TiAl3 in contact with AlGaN2(10-10)
functional: r²SCAN
interface energy: 0.77 J/m²

TaSn2 in contact with GaN(0001)
functional: r²SCAN
interface energy: 1.69 J/m²

PtSi in contact with Si(110), with interfacial S
functional: r²SCAN
interface energy: 0.54 J/m²

RuAl in contact with AlGaN2(0001)
functional: r²SCAN
interface energy: 2.85 J/m²

ErAu in contact with GaP(110)
functional: r²SCAN
interface energy: -0.30 J/m²

BaSi in contact with Si(001), with interfacial In
functional: r²SCAN
interface energy: 0.36 J/m²

Mg3La in contact with c-BN(001)
functional: r²SCAN
interface energy: 2.87 J/m²

interface between gold and cobalt
functional: r²SCAN
interface energy: 0.851 J/m²
work of separation: 2.425 J/m²